Simulation summary

[transition-state theory on r²SCAN+rVV10 (no better than guessing on published processes)] pristine Mo(110) compared to a-SiO2 with a surface OH density of 4.1 per nm², initial uptake of dicarbonyl(methylcyclopentadienyl)(nitrosyl)molybdenum after the inhibitor acetylacetone (enol) (100 Pa; a layer with a one-molecule gap in each cell wherever it stays), precursor at 10 Pa (remark: this method missed its lab check on sticking probabilities; first steps on ideal surfaces, not a film's selectivity; one patch of a glass that a learned potential made; the slab has a lower form; this approach missed its lab check on selectivity; uptake on Mo(110) may be too high): log10(R_Mo(110)/R_SiO2) for uptake at 150 °C = 13.4, log10(R_Mo(110)/R_SiO2) for uptake at 250 °C = 11.8, log10(R_Mo(110)/R_SiO2) for uptake at 350 °C = 10.7